We ran r²SCAN on r²SCAN+rVV10 geometries on a surface Si atom (bonded to O and 2 C, and to F of the adsorbate; 1.5 Å below the adsorbate-free surface's top heavy atom) beside reacted F2 (split into F (on Si) and CH3F (with CH3 from the slab, with no bond to the surface)) on α-cristobalite SiO2(101) with 2.4 OSiMe3 and 2.4 OH per nm² (coverage 0.61 per nm²) (remark: one of several forms of this termination; other products may be lower) and found that its ground-state QTAIM charge of Si is 3.01 e and its Bader charge on core-ionised Si, counting the hole's positive charge is 2.54 e.
When a surface Si atom (bonded to 3 Co, and to N of the adsorbate; 0.2 Å above the adsorbate-free surface's top heavy atom) beside intact adsorbed SiMe3(NMe2) on bare CoSi2(111), ending in a Si-Co-Si trilayer (coverage 0.91 per nm²) is calculated with r²SCAN on r²SCAN+rVV10 geometries, the ground-state QTAIM charge of Si is 0.80 e and the Bader charge on core-ionised Si, counting the hole's positive charge is -0.01 e.
When a surface Si atom (bonded to Si and 2 Ge, and to I of the adsorbate; 0.6 Å below the adsorbate-free surface's top heavy atom) beside reacted SiH2I2 (split into H2ISi (on Ge and Si) and I (on Si)) on pristine Si₀.₅Ge₀.₅(100) with buckled dimers in a p(2×2) arrangement (adsorbate coverage of 0.82 per nm²) is calculated with r²SCAN on r²SCAN+rVV10 geometries (remark: one random arrangement of the alloy; other products may be lower), the ground-state QTAIM charge of Si is 0.16 e and the Bader charge on core-ionised Si, counting the hole's positive charge is -0.59 e.
We ran r²SCAN on r²SCAN+rVV10 geometries on a surface Si atom (bonded to H and 2 Si, and to O of the adsorbate; 0.1 Å above the adsorbate-free surface's top heavy atom) beside reacted acetic acid (inserted into a surface Si-Si bond) on H-terminated Si(100)-(2×1) (one H per dimer atom) (adsorbate coverage of 0.85 per nm²) (remark: other products may be lower) and found that its ground-state QTAIM charge of Si is 1.52 e and its Bader charge on core-ionised Si, counting the hole's positive charge is 0.47 e.
When C replacing N in beta-silicon nitride (P6₃/m) (charge +1, on the N site with 3 Si at 1.73 Å, atom: Si with 3 N at 1.72 to 1.73 Å and 1 C at 1.90 Å, 1.9 Å from the defect) is calculated with DFT (r2SCAN), the Si Bader charge q (ground state) is 3.01 e and the change in Si Bader charge relative to the perfect crystal is -0.07 e.
We ran r²SCAN on r²SCAN+rVV10 geometries on a Si atom (in C8H20N2Si; bonded to 2 N, and to 2 Ru of the surface) of reacted SiH2(NEt2)2 (split into C8H20N2Si (on Ru) and 2 × H (on Ru)) on pristine Ru(0001) (adsorbate coverage of 0.63 per nm²) (remark: other products may be lower) and found that its ground-state QTAIM charge of Si is 2.07 e, its Bader charge on core-ionised Si, counting the hole's positive charge is 1.36 e and its gain in QTAIM electron population of the adsorbate due to the core hole (exaggerates the charge transfer) is 1.44.
When a Si atom (in C5H16NSi2; bonded to N and 3 C) of reacted SiMe3(NHSiMe3) (split into C5H16NSi2 (on W) and CH3 (on W)) on pristine W(110) (adsorbate coverage of 0.88 per nm²) is calculated with r²SCAN on r²SCAN+rVV10 geometries (remark: other products may be lower), the ground-state QTAIM charge of Si is 2.85 e, the Bader charge on core-ionised Si, counting the hole's positive charge is 2.10 e and the gain in QTAIM electron population of the adsorbate due to the core hole (exaggerates the charge transfer) is 0.52.
When a Si atom (bonded to 4 O at 1.61 to 1.62 Å; 5.3 Å into the amorphous SiO2 from the electrode's outer plane) in a stack of amorphous SiO₂ film with Mo(110) top and bottom electrodes and 1.8 × 10¹⁴ cm⁻² of extra oxygen is calculated with DFT (r2SCAN) (remark: one small model of the interface; the stack has a lower, rebuilt form), the ground-state QTAIM charge of Si is 3.36 e and the number of extra electrons on the core-ionised atom in bands within approximately 1 eV of the Fermi level is 0.00.
We ran DFT (r2SCAN) on the N–C complex (Nᵢ–Cᵢ) in 4H-silicon carbide (P6₃mc) (4H polytype, charge +1, on the Si site with 4 C at 1.89 to 1.90 Å and the C site with 4 Si at 1.88 to 1.90 Å, atom: Si with 1 N at 1.82 Å and 3 C at 1.85 to 1.87 Å, 1.8 Å from the defect) and found that its Si Bader charge q (ground state) is 2.80 e and its change in Si Bader charge relative to the perfect crystal is 0.06 e.
When the O–N complex (O_N–N_O) in sinoite (disilicon dinitride oxide) (charge -2, atom: Si with 3 N at 1.80 to 1.81 Å, 1 O at 2.27 Å and 1 Si at 2.39 Å, 1.3 Å from the defect) is calculated with DFT (r2SCAN), the Si Bader charge q (ground state) is 2.07 e and the change in Si Bader charge relative to the perfect crystal is -1.06 e.
We ran r²SCAN on r²SCAN+rVV10 geometries on a surface Si atom (bonded to 4 Ni, and to O of the adsorbate; 0.1 Å above the adsorbate-free surface's top heavy atom; one of 2 alike) beside reacted O2 (split into 2 × O (on Si)) on bare NiSi (010) substrate (Pnma axes, b < a, c) (adsorbate coverage of 0.89 per nm²) (remark: the thin slab distorts; the surface is metastable, as it has a lower form; other products may be lower) and found that its ground-state QTAIM charge of Si is 1.13 e and its Bader charge on core-ionised Si, counting the hole's positive charge is 0.50 e.
When a Si atom (bonded to 4 Cl, and to O of the surface) of intact adsorbed SiCl4 on bare m-HfO₂(-111) surface (adsorbate coverage of 0.76 per nm²) is calculated with r²SCAN on r²SCAN+rVV10 geometries (remark: at best metastable, as a reacted form is lower), the ground-state QTAIM charge of Si is 2.93 e, the Bader charge on core-ionised Si, counting the hole's positive charge is 2.33 e and the gain in QTAIM electron population of the adsorbate due to the core hole (exaggerates the charge transfer) is 0.30.
When Si on Cu's site in Cu (Fm-3m) is calculated with DFT (r2SCAN), the Si Bader charge is 0.12 e, the local magnetic moment on Si is 0.0 μ_B, the V_rel is 0.7 Å³ and the shortest Si-Cu interatomic distance is 2.52 angstrom.
When Si migration by the vacancy mechanism in Rh (Fm-3m) (on Rh's site, paired with a vacancy of Rh) is calculated with DFT (r2SCAN), the QTAIM (Bader) net atomic charge of Si at the saddle point is 1.02 e, the magnetic moment of Si at the transition state is 0.0 μ_B, the relaxation volume ΔV_rel at the transition state is -3.9 Å³ and the minimum Si-Rh distance at the transition state is 2.28 angstrom.
We ran DFT (r2SCAN) on a Si-on-Hf antisite defect in hafnium silicate (I4₁/amd) (charge 0, atom: Si with 5 O at 1.77 to 1.89 Å and 1 Si at 2.57 Å, part of the defect) and found that its Si Bader charge q (ground state) is 3.19 e and its change in Si Bader charge relative to the perfect crystal is 0.00 e.
We ran DFT (r2SCAN) on Ru-site Si in amorphous Ru₇₀Ta₃₀ (sample mean, one value per site) (remark: a learned potential made the glass) and found that its net Bader charge of Si is 0.17 e, its QTAIM atomic volume of Si is 12.1 Å³, its Si magnetic moment is 0.0 μ_B and its d_NN of Si is 2.40 angstrom.
We ran DFT (r2SCAN) on Si on Hf's site next to interstitial O in HfZrO4 (Pc) (polar orthorhombic phase, Hf and Zr in alternate (001) planes, charge -2, on the O site with 2 Hf at 2.04 to 2.13 Å and 1 Zr at 2.17 Å and the O site with 2 Zr at 2.03 to 2.16 Å and 1 Hf at 2.13 Å, atom: Si with 4 O at 1.66 to 1.70 Å, part of the defect) and found that its Si Bader charge q (ground state) is 3.17 e.